the surface reaction Al(CH3)2Cl* + CuI* → Al(CH3)2ClI* + Cu* on an Al/Cu-terminated η2-CuAl(001) slab in the b < c < a axis setting was studied in rev-vdW-DF2 (remark: this method puts whole depositions too far uphill), where its reaction energy relative to isolated adsorbed species, without coadsorbate interactions equals 0.66 eV. BN in the cubic F-43m structure with 6.25% of the B atoms replaced by Mg (5.3×10²¹ cm⁻³) (regularly spaced neutral dopants, constrained to the pristine r2SCAN cell, no SO coupling) was studied in r²SCAN (remark: the same calculation in HSE06 missed its lab check), where its theoretical bandgap shift of the undoped host with the same number of holes and a uniform compensating background equals 0.106 eV, its optical mass m_opt with the acceptors replaced by host atoms and jellium at the same hole count equals 0.765 m_e and its bare plasma energy of the undoped host with the same number of holes in jellium equals 3.10 eV. Within HSE, Zn on Hf's site near the interface of amorphous HfO2 on amorphous In3GaZn2O8 (1.7 Å into the amorphous HfO2 from interface 2, at a site bonded to 6 O) (remark: one site in one model; a metastable level; involves a charge at which the stack's own anions bond to each other; this method missed its lab check; includes rebonding) is found to have a configuration-coordinate difference ΔQ between the 0 and -1 charge states of 19.4 amu^½ Å. S replacing C adjacent to vanadium replacing Si in 4H-carborundum (4H polytype, charge +2, spin 1/2, on the quasi-cubic site of C and the quasi-cubic site of Si, about Cs symmetry, nucleus: S with 3 Si at 2.19 to 2.20 Å and 1 V at 2.38 Å, part of the defect, 2.38 Å from the atom with the most spin) was studied in PBEsol on HSE06 geometries, where its CQ(³³S) equals 3.65 MHz and its net unpaired spin inside the atomic Voronoi polyhedron equals 0.013 electrons. An H atom (neighbours Zn at 1.63 Å (which has 3 O), Zn at 1.65 Å (3 O); nearest O at 2.75 and 2.83 Å) at an O vacancy holding one H (charge -1; as H on metal; the missing O was bonded to 4 Zn; nearest metals Zn at 1.9 Å, Zn at 2.0 Å, Zn at 2.1 Å, Zn at 2.2 Å and Zn at 3.4 Å) in amorphous GaZnO_x (Ga/Zn = 1/5) was studied in LAK on r²SCAN geometries (remark: such values missed their lab check, which had only other elements; a learned potential made the glass; it may ionize in a larger cell; metals trap two of the electrons, and in HSE06 such forms are almost never as stable as charge +1), where its ²H QCC (C_Q) equals 0.083 MHz and its asymmetry ηQ of the quadrupole coupling tensor equals 0.25. Within r²SCAN, an O atom (bonded to 2 In and 2 Zn; 2.85 Å from the defect) at an O vacancy holding two H (charge 0; as two H on metals; the missing O was bonded to 2 In, 1 Ga and 1 Zn; nearest metals In at 2.0 Å, Ga at 2.3 Å, Zn at 2.6 Å, In at 2.6 Å and Zn at 3.5 Å) in amorphous InGaZnO4 of low density (4.75 g/cm³) (remark: such values missed their lab check; a learned potential made the glass; includes a lasting rearrangement of the glass; the sign means little, as η is near 1) is found to have a C_Q(¹⁷O) of -1.74 MHz and an asymmetry ηQ of the quadrupole coupling tensor of 0.90. the reaction Ru(Cp)* + H* → Ru* + CpH* on Al/Ru-terminated RuAl(110) was studied in rev-vdW-DF2 (remark: this method missed its lab check; only an estimate, as no saddle converged), where its activation barrier with respect to the separately adsorbed reactants equals 2.44 eV. Within GGA-PBEsol, an adsorbed Mn3 cluster on an α-cristobalite SiO2(101) slab with areal densities of 2.4 nm⁻² for OSi(CH3)3 and 2.4 nm⁻² for OH (most favorable adsorption geometry found, cluster unreacted with the surface) (remark: the same calculation in r2SCAN+rVV10 missed its lab check; an atom lies within the surface; may include a change of the surface itself; includes the cost of raising sunken adatoms to the surface; rests on an intact structure that is metastable against reacting with the surface; its magnetic state differs between methods) is found to have an energy gain per atom on clustering of isolated adatoms (positive if clustering is favourable) of 0.90 eV and a detachment energy of one atom to an isolated adatom of 1.87 eV. Interstitial Mn in α-Al2O3 in R-3c (charge +3, 2 unpaired electrons, no free-carrier scattering, averaged over directions) was studied in PBEsol (partly with r²SCAN force constants) + T-matrix and Boltzmann transport (remark: the same calculation in r2SCAN missed its lab check on dopants that give free carriers; the defect's scattering is probably a little low; leaves out scattering by the defect's spin or reorientation), where its κL at 300 K with 1 × 10¹⁷ defects/cm³ equals 36.4 W m-1 K-1, its lattice thermal conductivity κL (300 K, 1e18 defects/cm³) equals 36.3 W m-1 K-1, its lattice thermal conductivity at 300 K for a defect concentration of 1 × 10¹⁹ cm⁻³ equals 34.8 W m-1 K-1, its lattice thermal conductivity (LTC) with 1 × 10^20 defects/cm^3 at T = 300 K equals 26.6 W m-1 K-1 and its lattice thermal conductivity at 300 K for a defect concentration of 1 × 10²¹ cm⁻³ equals 13.1 W m-1 K-1. One impact of a neutral 25 eV C atom on bare (-111)-oriented monoclinic HfO2 surface (normal incidence, impact line 0.80 Å from an O atom 1.2 Å below the top and 1.59 Å from a Hf atom 1.2 Å below the top, slab at 0 K, at peak force on the projectile) was studied in r²SCAN+rVV10 on r²SCAN geometries (remark: not checked against measurements; one trajectory, not a mean), where its E_pot relative to the resting slab plus the isolated projectile equals 9.03 eV. Within PBEsol on r²SCAN geometries, a Ge_V center in vanadium(III) nitride in No. 187 (remark: not checked against measurements) is found to have a solution energy of Ge relative to bulk Ge and bulk V of 5.43 eV. Within PBEsol on HSE06 geometries, B on Si's site next to Se on Si's site in diamond cubic Si in Fd-3m (charge 0, spin 1/2, about Cs symmetry, nucleus: Si with 4 Si at 2.36 to 2.37 Å, 5.87 Å from the atom with the most spin, mean of 2 alike) (remark: probably depends on the cell's size) is found to have a net unpaired spin inside the atomic Voronoi polyhedron of 0.006 electrons. a shorted metal-ferroelectric-metal structure of Pca2_1 Hf0.5Zr0.5O2(001) with Ti-terminated TiN(111) as top and bottom electrodes (8 cation planes thick, ordered alloy, rock-salt TiN strained to fit the film, abrupt single-domain model, polarization counted from cubic fluorite, with W in place of all the outermost cations and 1 O added for each outermost cation at its top interface, polarized toward the top interface) was studied in r²SCAN+rVV10 (remark: not checked against measurements; sensitive to spin), where its out-of-plane electric field Ez inside the film (negative if antiparallel to P) equals 6.8 MV/cm. The band of the symmetric C-H stretch of CH3 bonded to O (one mode per cell) at the reacting site before the step OMe* → O* + CH3* (earlier: OMe is adsorbed alone) on clean Ru(0001) surface (supercell cross-section 1.0 nm²) was studied in GGA-PBEsol, where its average interatomic distance in the bonds that stretch equals 1.103 Å. Within GGA-PBEsol, Ba/Mo co-doped tetragonal HfO2 (P42/nmc) with 6.25% Ba and 6.25% Mo on the cation sites (0 GPa, Hf28Ba2Mo2O64 quasirandom supercell, single configuration) (remark: the same calculation in r2SCAN+rVV10 missed its lab check; the tetragonal cell is distorted, and is tetragonal only on average) is found to have a ΔE relative to the polar Pca2_1 phase of -14.3 meV per formula unit. An ordered monolayer of the thiol C12H10S (R-SH → RS* + ½ H2, R = biphenyl-4-yl) on bare Ta(110) surface (coverage 4.35 molecules nm⁻², 2 per surface cell) was studied in optB88-vdW on rev-vdW-DF2 geometries (remark: this kind of calculation missed its lab check; such changes were mostly too negative; noisy by about 0.05 eV), where its ΔΦ equals -1.91 eV. Within GGA-PBEsol, magnesium- and hafnium-codoped wurtzite GaN, with 16.7% and 16.7% of cation sites occupied, respectively ((0001) film, -2% biaxial strain, Ga32Mg8Hf8N48 SQS cell, homogeneous polarization switching via the h-BN-like structure) (remark: the same calculation in r2SCAN+rVV10 missed its lab check; real films switch at far lower fields) is found to have a homogeneous-switching coercive field from the path's steepest slope, forward of 33.9 MV/cm and a homogeneous-switching coercive field from the path's steepest slope, backward of 34.3 MV/cm. the reaction Si3H8* + Cl* → SiH3SiH2SiH2* + HCl* on Si-terminated PtSi(011) (axes b < a < c) precovered with 6.3 Cl per nm² (cell cross-section 1.58 nm^2) was studied in harmonic transition-state theory on optB88-vdW//rev-vdW-DF2 (remark: the same calculation in rev-vdW-DF2 missed its lab check on clean surfaces' barriers), where its log10 of the reverse reaction rate per site in s⁻¹ at unit coverages and 300 °C equals 0.6. Within HSE, interstitial Ta in InAl3As4 in P-43m (an ordered alloy) (remark: a lower state may be missing; spin-orbit coupling matters here, and is left out; less sure for a partly filled d or f shell; a charge may not be stable; this method missed its lab check) is found to have a charge-state transition level (0/-) referenced to the VBM of 2.06 eV and a charge-state transition level (0/-) under the CBM of 0.10 eV. H2 adsorbed on Rh(211) precovered with 2.2 acac per nm² (1.78 nm² cell, acac: acetylacetonate) was studied in r²SCAN+rVV10//rev-vdW-DF2 (remark: the slab's lower magnetic state isn't used; a rough estimate, and no saddle), where its E_barrier for adlayer penetration, from the gas phase equals 0.10 eV. SiF2CH3 adsorbed on Si/Ti-terminated C54-TiSi2(131) (axes a < b < c) was studied in optB88-vdW//rev-vdW-DF2 (remark: the same calculation in rev-vdW-DF2 missed its lab check), where its reaction energy of formation from gaseous CH4, SiH4, HF and H2 equals -3.77 eV. Within r²SCAN-D4/SMD//B3LYP-D4, the aqueous cleavage of the Si-Si bond of SiH-Si at a corner of a ten-atom cage cut from silicon and capped with H, as on a (111) face (a cluster model of silicon) by water (helped by H3PO4) (associative pathway, 3 additional explicit waters, etchant concentration 1 mol/L) (remark: this method missed its lab check) is found to have a ΔG of the reactant complex vs. separated reactants (25 °C) of 30.7 kJ mol⁻¹, a ΔG‡(TS1) vs. separated reactants (Si–O formation + H transfer, 25 °C) of 160.3 kJ mol⁻¹, a Gibbs energy change from the separated reactants to the first intermediate (adduct) at 25 °C of 135.7 kJ mol⁻¹, a Gibbs free energy change at 25 °C from the separated reactants to the second intermediate, with the bond broken and a new group bonded to the central atom of 127.8 kJ mol⁻¹ and a Gibbs energy ΔG of the post-reactive complex relative to the reactants at infinite separation (25 °C) of -2.9 kJ mol⁻¹. a vacancy of In beside an adatom of H in free-standing monolayer InSe was studied in dielectric-dependent range-separated hybrid r²SCAN (remark: one charge is never the lowest in HSE06 (negative U); such values missed their lab check), where its charge-state transition level (+/0) referenced to the VBM equals 0.54 eV, its charge-state transition level (+/0) under the CBM equals 2.64 eV and its Fermi-level position of the +1/0 charge-state transition, with the vacuum level as zero equals -6.41 eV. An O atom (bonded to 2 In, 1 Ga and 1 Zn; 3.08 Å from the defect) at an O vacancy holding two H (charge +2; as one H on metal and a hydroxyl; the missing O was bonded to 2 Ga and 1 Zn; nearest metals Ga at 1.7 Å, Zn at 2.1 Å, Ga at 2.9 Å, Ga at 3.1 Å and Zn at 3.3 Å) in amorphous indium gallium zinc oxide with an atomic ratio of In:Ga:Zn = 1:2:1 was studied in LAK on r²SCAN geometries (remark: such values missed their lab check; a learned potential made the glass; includes a lasting rearrangement of the glass), where its C_Q(¹⁷O) equals -1.66 MHz.